{"formula": "rhombohedral ScInS3", "sg": "R3c", "xc": "r2SCAN+D3(BJ)-ATM", "remark": "doubtful: it includes the strain energy of another functional's geometry", "formation energy per atom [eV per atom]": -1.53}
{"formula": "rhombohedral NaLuPo2", "sg": "R-3m", "xc": "r2SCAN+D3(BJ)-ATM+SOC", "formation energy per atom [eV per atom]": -1.10}